Computed values

Task: estimate the PBEsol result for W₃Pt [Pm-3m].
Answer: volume 15 Å³ per atom

Task: estimate the SevenNet-l3i5+D3(BJ) (machine-learned potential) result for Mo₄S₆SeTe [Pm] (at a pressure of 2 GPa).
Answer: volume 18 Å³ per atom

Task: estimate the SevenNet-0 (machine-learned potential) result for Mg₅ZnO₆ [C2/m] ((001) biaxial strain, ε = -1%).
Answer: volume 10 Å³ per atom

Q: What does r²SCAN give for K4Ni2O5 [P21/c]?
A: The maximum local spin moment is 1.740 μB.